Simulation summary

We ran MACE-MPA-0+D3(BJ) (machine-learned potential) on B2NP [Cmm2] (at 4 GPa) (remark: doubtful: it relaxed to a cell whose proportions differ from the given one's by over 8%) and found that its volume is 10.5 Å³ per atom.
We ran SevenNet-l3i5+D3(BJ) (machine-learned potential) on rhombohedral GaInO3 [R-3, No. 148] ((0001)-plane biaxial strain: +1%) (remark: without LO-TO splitting) and found that its highest zone-center phonon frequency is 618 cm⁻¹.
We ran HSE06@PBE on monoclinic GaZn2AgO4 [P2/m, No. 10] (at p = 4 GPa) and found that its theoretical smallest direct gap is 2.618 eV.
When ScBN2 [C2/m] (on the lattice of AlBN2) is calculated with rVV10, the theoretical band gap is 1.25 eV.
When CdZnSeTe [P3m1] (+0.8% uniaxial strain along [11-20]) is calculated with SevenNet-0 (machine-learned potential) (remark: without LO-TO splitting), the highest zone-center phonon frequency is 178 cm⁻¹.
When orthorhombic ordered Sc0.75Al0.25N [Cmmm, No. 65] (under uniaxial strain of -1% in the [001] direction) is calculated with r²SCAN, the energy relative to the unstrained cell is 1.374 meV/atom and the uniaxial stress, positive in tension is -4.171 GPa.
When trigonal ordered In0.5Al0.5N [P3m1, No. 156] is calculated with r²SCAN, the transverse speed of sound in a polycrystal is 3.796 km/s and the elastic Debye temperature is 537.6 K.
We ran GGA-PBE on trigonal ordered Ga0.5Al0.5N [P3m1, No. 156] ((0001)-plane biaxial strain: -0.5%) and found that its volume is 11.1 Å³ per atom.
When tetragonal SnCu2MgTe4 [I-4, No. 82] (under uniaxial strain of -0.5% in the [001] direction) is calculated with BLYP (remark: doubtful: the gap is so narrow that the bands may be crossed or inverted), the theoretical smallest direct gap is 0.036 eV.
We ran GGA-PBE on trigonal SnGeSi [P3m1, No. 156] (remark: doubtful: it includes the strain energy of another functional's geometry) and found that its formation energy is 0.13 eV per atom.
When monoclinic ordered In0.8Al0.2P [Cm, No. 8] is calculated with GGA-PBEsol, the shortest distance from P to its first shell of neighbours is 2.369 Å and the longest distance from P to its first shell of neighbours is 2.555 Å.
We ran revPBE+D3(BJ) on monoclinic ordered In0.5Ga0.5N [Cm, No. 8] (under uniaxial strain of -4.5% in the [001] direction, other dimensions fixed) and found that its mean electron effective mass is 0.10 electron masses.